deposition of solid Ru from gaseous Ru(PF3)5 and HCOOH by Ru(PF3)5 + 15 HCOOH → Ru + 15 CO2 + 5 PH3 + 15 HF, with all other species gaseous | ωB97M(2) with measured sublimation enthalpies (remark: the same calculation in ωB97M-V missed its lab check) | enthalpy of reaction at 298 K: 7.67 eV
the reaction MoH2Cp2(g) + 20 H2O(g) → Mo(s) + 10 CO2(g) + 26 H2(g) | ωB97M(2) with measured sublimation enthalpies (remark: the same calculation in ωB97M-V missed its lab check) | enthalpy of reaction at 298 K: 6.63 eV
reaction Rh(acac)(cod)(g) + 53/2 N2O(g) → Rh(s) + 13 CO2(g) + 7 H2(g) + 53/2 N2(g) + 5/2 H2O(g), acac: acetylacetonate, cod: 1,5-cyclooctadiene | ωB97M-V with measured sublimation enthalpies (remark: this method missed its lab check) | enthalpy of reaction at 298 K: -79.85 eV